compound & space group & theory & wavenumber of the lowest-lying optical phonon at the Brillouin zone centre (negative if imaginary) [1/cm] \\
\hline
Ir7GeSi & P3m1 & MACE-MPA-0 (machine-learned potential) & 59.25 \\